Within DFT (r2SCAN), the point defect As(O) in alpha-Al2O3 (No. 167) is found to have an unpaired-electron count n_unp at a net charge of +4 of 1.
The point defect Cu(In) in AlInP2 (No. 115) was studied in DFT (r2SCAN) (remark: the spin is unsure), where its unpaired-electron count n_unp at a net charge of 0 equals 2, its unpaired-electron count n_unp at a net charge of -1 equals 1, its unpaired-electron count n_unp at a net charge of -2 equals 0.0 and its μ_Cu in the PAW sphere at defect charge state q = 0 equals 0.38 μ_B.
The point defect W(i) in rhombohedral TiBaO3 was studied in DFT (r2SCAN) (remark: the spin is unsure; a lower state may be missing), where its unpaired-electron count n_unp at a net charge of +4 equals 0.0.
Within r2SCAN+rVV10, the point defect Au(Hf) in CdI2-type HfS2 (remark: the spin is unsure) is found to have an unpaired-electron count n_unp at a net charge of +1 of 0.0, an unpaired-electron count n_unp at a net charge of 0 of 1, an unpaired-electron count n_unp at a net charge of -1 of 0.0 and a μ_Au in the PAW sphere at defect charge state q = 0 of 0.21 μ_B.
Pb on Ga's site in Ga3AlP4 (P-43m) (an ordered alloy) was studied in DFT (r2SCAN), where its unpaired-electron count n_unp at a net charge of +1 equals 0.0, its unpaired-electron count n_unp at a net charge of 0 equals 1, its unpaired-electron count n_unp at a net charge of -1 equals 0.0 and its μ_Pb in the PAW sphere at defect charge state q = 0 equals 0.10 μ_B.
The point defect Sn(S) in Ge4SeS3 (No. 2) (ordered compound, not a random alloy, Wyckoff site 2i, 3 × Ge at d_avg = 2.43 Å) was studied in r2SCAN+rVV10, where its unpaired-electron count n_unp at a net charge of +3 equals 1, its unpaired-electron count n_unp at a net charge of +2 equals 0.0, its unpaired-electron count n_unp at a net charge of +1 equals 1, its unpaired-electron count n_unp at a net charge of 0 equals 0.0, its unpaired-electron count n_unp at a net charge of -1 equals 1 and its unpaired-electron count n_unp at a net charge of -2 equals 0.0.
Within DFT (r2SCAN), substitutional Re on the Sn site in inverse spinel Zn2SnO4 (P4122, No. 91) (remark: the spin is unsure) is found to have an unpaired-electron count n_unp at a net charge of +3 of 0.0, an unpaired-electron count n_unp at a net charge of +2 of 1, an unpaired-electron count n_unp at a net charge of +1 of 2, an unpaired-electron count n_unp at a net charge of 0 of 3, a μ_Re in the PAW sphere at defect charge state q = +2 of 0.79 μ_B and a μ_Re in the PAW sphere at defect charge state q = +1 of 1.64 μ_B.
Within DFT (r2SCAN), the point defect Pt(i) in Al7GaN8 (No. 8) (ordered alloy) (remark: the spin is unsure; a lower state may be missing) is found to have an unpaired-electron count n_unp at a net charge of +4 of 0.0, an unpaired-electron count n_unp at a net charge of +3 of 1, an unpaired-electron count n_unp at a net charge of +2 of 0.0, an unpaired-electron count n_unp at a net charge of +1 of 1, an unpaired-electron count n_unp at a net charge of 0 of 0.0 and an unpaired-electron count n_unp at a net charge of -1 of 1.
A bromine-on-arsenic substitution in Al4Sb3As (P-43m, #215) (chemically ordered alloy) was studied in r2SCAN+rVV10, where its unpaired-electron count n_unp at a net charge of +2 equals 0.0, its unpaired-electron count n_unp at a net charge of +1 equals 1 and its μ_Br in the PAW sphere at defect charge state q = +1 equals 0.00 μ_B.
The point defect Fe(Si) in Si2CN4 (No. 41) was studied in DFT (r2SCAN), where its unpaired-electron count n_unp at a net charge of 0 equals 4, its unpaired-electron count n_unp at a net charge of -1 equals 5, its unpaired-electron count n_unp at a net charge of -2 equals 4, its μ_Fe in the PAW sphere at defect charge state q = 0 equals 3.28 μ_B, its μ_Fe in the PAW sphere at defect charge state q = -1 equals 3.92 μ_B and its μ_Fe in the PAW sphere at defect charge state q = -2 equals 3.45 μ_B.
The point defect B(i) in Al8SbAs7 (No. 216) (ordered alloy) was studied in DFT (r2SCAN) (remark: the spin is unsure; a lower state may be missing), where its unpaired-electron count n_unp at a net charge of +1 equals 0.0, its unpaired-electron count n_unp at a net charge of 0 equals 1, its unpaired-electron count n_unp at a net charge of -1 equals 0.0 and its μ_B in the PAW sphere at defect charge state q = 0 equals 0.25 μ_B.
Within DFT (r2SCAN), the point defect Ga(Zn) in Zn7MgSe8 (No. 216) (ordered alloy, 24g site, 4 Se neighbours at a mean 2.46 Å) is found to have an unpaired-electron count n_unp at a net charge of +1 of 0.0 and an unpaired-electron count n_unp at a net charge of 0 of 1.
Within DFT (r2SCAN), the point defect Ag(i) in Al7BN8 (No. 8) (ordered alloy) (remark: the spin is unsure; a lower state may be missing) is found to have an unpaired-electron count n_unp at a net charge of +4 of 1, an unpaired-electron count n_unp at a net charge of +3 of 0.0, an unpaired-electron count n_unp at a net charge of +2 of 1, an unpaired-electron count n_unp at a net charge of +1 of 0.0, an unpaired-electron count n_unp at a net charge of 0 of 1 and an unpaired-electron count n_unp at a net charge of -1 of 0.0.
The point defect P(i) in Al2MgO4 spinel was studied in DFT (r2SCAN) (remark: the spin is unsure; a lower state may be missing), where its unpaired-electron count n_unp at a net charge of +3 equals 0.0, its unpaired-electron count n_unp at a net charge of +1 equals 0.0, its unpaired-electron count n_unp at a net charge of 0 equals 1 and its unpaired-electron count n_unp at a net charge of -1 equals 0.0.
Sc on Li's site in ferroelectric LiTaO3 (R3c) was studied in DFT (r2SCAN), where its unpaired-electron count n_unp at a net charge of +2 equals 0.0 and its unpaired-electron count n_unp at a net charge of +1 equals 1.
The point defect Mn(i) in monoclinic As2Se3 (No. 14) was studied in r2SCAN+rVV10 (remark: a lower state may be missing), where its unpaired-electron count n_unp at a net charge of +2 equals 5, its unpaired-electron count n_unp at a net charge of -1 equals 2, its unpaired-electron count n_unp at a net charge of -2 equals 3, its μ_Mn in the PAW sphere at defect charge state q = +2 equals 4.36 μ_B, its μ_Mn in the PAW sphere at defect charge state q = -1 equals 3.15 μ_B and its μ_Mn in the PAW sphere at defect charge state q = -2 equals 3.36 μ_B.
Within r2SCAN+rVV10, the point defect B(Mo) in 2H-MoTe2 (remark: the spin is unsure) is found to have an unpaired-electron count n_unp at a net charge of +1 of 0.0.
The point defect Pt(i) in ferroelectric NbLiO3 (No. 161) was studied in DFT (r2SCAN) (remark: the spin is unsure; a lower state may be missing; the guest may have taken a host atom's site), where its unpaired-electron count n_unp at a net charge of +6 equals 2, its unpaired-electron count n_unp at a net charge of +5 equals 1, its unpaired-electron count n_unp at a net charge of +4 equals 0.0, its unpaired-electron count n_unp at a net charge of +2 equals 0.0, its unpaired-electron count n_unp at a net charge of 0 equals 0.0 and its μ_Pt in the PAW sphere at defect charge state q = +6 equals 0.61 μ_B.
The point defect Sc(Mo) in 2H-MoSe2 (No. 194) was studied in r2SCAN+rVV10 (remark: the spin is unsure), where its unpaired-electron count n_unp at a net charge of -2 equals 1, its unpaired-electron count n_unp at a net charge of -3 equals 0.0 and its μ_Sc in the PAW sphere at defect charge state q = -2 equals 0.06 μ_B.
The point defect Mn(In) in Al3InP4 (No. 215) (ordered alloy) was studied in DFT (r2SCAN), where its unpaired-electron count n_unp at a net charge of +1 equals 3, its unpaired-electron count n_unp at a net charge of 0 equals 4, its unpaired-electron count n_unp at a net charge of -1 equals 5, its μ_Mn in the PAW sphere at defect charge state q = +1 equals 3.45 μ_B, its μ_Mn in the PAW sphere at defect charge state q = 0 equals 3.82 μ_B and its μ_Mn in the PAW sphere at defect charge state q = -1 equals 4.20 μ_B.
Within DFT (r2SCAN), the point defect C(Al) in alpha-AlF3 (remark: the spin is unsure) is found to have an unpaired-electron count n_unp at a net charge of -4 of 1.
The point defect N(i) in Zn4SeS3 (No. 215) (ordered alloy) was studied in DFT (r2SCAN) (remark: the spin is unsure; a lower state may be missing), where its unpaired-electron count n_unp at a net charge of +1 equals 2, its unpaired-electron count n_unp at a net charge of 0 equals 1, its unpaired-electron count n_unp at a net charge of -1 equals 0.0, its μ_N in the PAW sphere at defect charge state q = +1 equals 0.64 μ_B and its μ_N in the PAW sphere at defect charge state q = 0 equals 0.48 μ_B.
The point defect Pd(Sb) in orthorhombic Sb2Se3 (4c site, 5-fold coordinated by selenium, average site–Se distance 2.84 Å) was studied in r2SCAN+rVV10 (remark: the spin is unsure), where its unpaired-electron count n_unp at a net charge of +1 equals 0.0, its unpaired-electron count n_unp at a net charge of 0 equals 1, its unpaired-electron count n_unp at a net charge of -1 equals 0.0, its unpaired-electron count n_unp at a net charge of -3 equals 0.0 and its μ_Pd in the PAW sphere at defect charge state q = 0 equals 0.32 μ_B.
The point defect F(i) in Al2SbAs (No. 115) (ordered alloy) was studied in r2SCAN+rVV10 (remark: the spin is unsure; a lower state may be missing), where its unpaired-electron count n_unp at a net charge of +1 equals 0.0, its unpaired-electron count n_unp at a net charge of 0 equals 1, its unpaired-electron count n_unp at a net charge of -1 equals 0.0 and its μ_F in the PAW sphere at defect charge state q = 0 equals 0.00 μ_B.
Within r2SCAN+rVV10, the point defect Nb(Pb) in rocksalt PbSe (No. 225) (remark: the spin is unsure) is found to have an unpaired-electron count n_unp at a net charge of +3 of 0.0, an unpaired-electron count n_unp at a net charge of +2 of 1 and a μ_Nb in the PAW sphere at defect charge state q = +2 of 0.82 μ_B.
The point defect Ni(i) in quartz-type GeO2 was studied in DFT (r2SCAN) (remark: a lower state may be missing), where its unpaired-electron count n_unp at a net charge of +3 equals 1, its unpaired-electron count n_unp at a net charge of +2 equals 2, its unpaired-electron count n_unp at a net charge of +1 equals 1, its unpaired-electron count n_unp at a net charge of 0 equals 0.0, its unpaired-electron count n_unp at a net charge of -1 equals 1 and its μ_Ni in the PAW sphere at defect charge state q = +3 equals 1.02 μ_B.
Within DFT (r2SCAN), the point defect N(O) in WO3 (No. 14) (4e Wyckoff site, 2 W neighbours, mean distance 1.97 Å) is found to have an unpaired-electron count n_unp at a net charge of +5 of 0.0, an unpaired-electron count n_unp at a net charge of +4 of 1 and an unpaired-electron count n_unp at a net charge of -1 of 0.0.
The point defect W(Bi) in BiSbTe3 (No. 10) (ordered alloy) was studied in r2SCAN+rVV10 (remark: the spin is unsure), where its unpaired-electron count n_unp at a net charge of +3 equals 0.0, its unpaired-electron count n_unp at a net charge of 0 equals 3 and its μ_W in the PAW sphere at defect charge state q = 0 equals 2.25 μ_B.
Pb on Cd's site in zinc-blende CdS (F-43m) was studied in DFT (r2SCAN), where its unpaired-electron count n_unp at a net charge of +2 equals 0.0, its unpaired-electron count n_unp at a net charge of +1 equals 1, its unpaired-electron count n_unp at a net charge of 0 equals 0.0 and its μ_Pb in the PAW sphere at defect charge state q = +1 equals 0.11 μ_B.
Within r2SCAN+rVV10, the point defect P(Cd) in zincblende CdTe is found to have an unpaired-electron count n_unp at a net charge of +1 of 0.0 and an unpaired-electron count n_unp at a net charge of 0 of 1.
Ge on Ga's site in GaAl3P4 (P-43m) (an ordered alloy) was studied in DFT (r2SCAN), where its unpaired-electron count n_unp at a net charge of +1 equals 0.0 and its unpaired-electron count n_unp at a net charge of 0 equals 1.
Within DFT (r2SCAN), the point defect Au(i) in trigonal YOF (remark: the spin is unsure; a lower state may be missing; the guest may have taken a host atom's site) is found to have an unpaired-electron count n_unp at a net charge of -1 of 0.0.